Simulation summary

Compound & System & Theory & Result \\
\hline
gaseous MoO2Cl(NMe2)⁻ & doublet, anion of: chloro(dimethylamido)dioxomolybdenum & ωB97X-D3(BJ) & Cl Hirshfeld spin population 0.07; integrated spin density on the dimethylamido moiety (Hirshfeld partitioning) 0.06 \\
α-quartz SiO$_{2}$ & germanium atom occupying a silicon lattice site adjacent to a carbon atom occupying an oxygen lattice site (GeSi–CO), charge 0, spin 1, about C1 symmetry, nucleus: C with 1 Si at 1.79 Å and 1 Ge at 1.85 Å, part of the defect and with the most spin & PBEsol on HSE06 geometries & ¹³C isotropic hyperfine parameter a$_{iso}$ 123 MHz; dipolar part of the ¹³C hyperfine interaction, (A∥ − A$_{iso}$)/2 -35.5 MHz; ∫(ρ↑ − ρ↓) dV over the atom's Voronoi cell 1.663 electrons \\